We ran PBE0-D3(BJ)/SMD//B3LYP-D4 on aqueous-phase scission of the silicon–oxygen bond in Si(OSiH₃)(OH)₂-OSiH₃ (a molecular model for SiO₂) by H₃PO₄ (3 extra explicit H2O, [etchant] = 1 M, associative alternative to the lowest pathway found) (remark: this method missed its lab check) and found that its Δ‡G at 25 °C (greatest increase from the reactants or any preceding local minimum) is 74.3 kJ/mol. We ran PBE0-D3(BJ)/SMD//B3LYP-D4 on the hydrolysis of the Si–C bond in Si(CH₂SiH₃)F₂-CH₂SiH₃ (a cluster model of SiC or SiCO) by water in aqueous solution (alternative associative route rather than the lowest found, in neat water with 3 additional explicit waters) (remark: this method missed its lab check) and found that its Δ‡G at 25 °C (greatest increase from the reactants or any preceding local minimum) is 169.2 kJ/mol.